## a-Al₂O₃ (7.2 OH/nm²), Cl atom (bonded to Hf; accepting an H bond from O; Cl-Hf 2.47 Å; one of 2 alike) of intact adsorbed HfCl4, surface coverage 0.90 nm⁻²
r2SCAN+rVV10 results
remark: one small patch, and a learned potential made the glass; the surface is metastable, as it has a lower form; a bond of the surface opens
hydrogen-bond length from H to its acceptor (accepted from O): 2.55 Å
height above the adsorbate-free surface's top heavy atom: 1.2 Å